Computed values

interstitial carbon near the interface between amorphous HfO2 and the underlying amorphous In3GaZn2O8, 0.9 Å into the amorphous In3GaZn2O8 from interface 2, bonded to 3 O at charge +4, bonded to 1 In + 2 O at charge +2 by hybrid DFT (HSE06) (remark: one site in one model; one charge is only metastable; includes a wider rearrangement of the stack; not converged with the cell's size; its depth differs with its charge; this method missed its lab check) → Fermi level above the amorphous In3GaZn2O8 VBM at which charge states +4 and +3 have equal formation energy 4.39 eV, thermodynamic transition level (+4/+3), energy below the conduction band minimum of amorphous In3GaZn2O8 -2.13 eV, Fermi level above the amorphous HfO2 VBM at which charge states +4 and +3 have equal formation energy 4.39 eV, thermodynamic transition level (+4/+3), energy below the conduction band minimum of amorphous HfO2 1.17 eV